Computed values

Compound	Space group	Case	Functional	Remark	Result
orthorhombic ZrPbO3	-	Au atom occupying a Zr lattice site (Au_Zr)	DD-RSH-CAM	this charge state isn't settled	nearest-neighbor Au-O distance (charge state +1) 1.96 Å; displacement of Au from the lattice site in charge state +1 0.16 Å; nearest-neighbor Au-O distance (charge state -1) 1.99 Å; displacement of Au from the lattice site in charge state -1 0.15 Å; nearest-neighbor Au-O distance (charge state -3) 2.00 Å; displacement of Au from the lattice site in charge state -3 1.13 Å
alpha-Ga2O3	R-3c	Au on Ga's site	hybrid DFT (HSE06)	-	nearest-neighbor Au-O distance (charge state +2) 1.98 Å; displacement of Au from the lattice site in charge state +2 0.16 Å; nearest-neighbor Au-O distance (charge state +1) 1.99 Å; displacement of Au from the lattice site in charge state +1 0.11 Å; nearest-neighbor Au-O distance (charge state 0) 2.08 Å; displacement of Au from the lattice site in charge state 0 0.00 Å